| Formula | Case | Functional | Remark | Base-10 logarithm of the per-site net rate in s⁻¹ at 150 °C, assuming no competing reactions | Base-10 logarithm of the per-site net rate in s⁻¹ at 250 °C, assuming no competing reactions | Base-10 logarithm of the per-site net rate in s⁻¹ at 350 °C, assuming no competing reactions | Base-10 logarithm of the per-site net rate in s⁻¹ at 450 °C, assuming no competing reactions |
|---|---|---|---|---|---|---|---|
| methylated amorphous SiO2 (a model of SiOCH), with 2.8 Si-CH3 and 1.4 OH per nm² | reaction O-H* + SiMe3(OMe) → O-SiMe3* + MeOH (SiMe3(OMe) = methoxytrimethylsilane), 1.45 nm² cell, gas at 10 Pa | transition-state theory on HSE06-D3(BJ)//r2SCAN+rVV10 | r2SCAN+rVV10 missed its lab check on sticking probabilities; one patch of a glass that a learned potential made; the slab may have a lower form | -9.1 | -7.8 | -6.9 | -6.3 |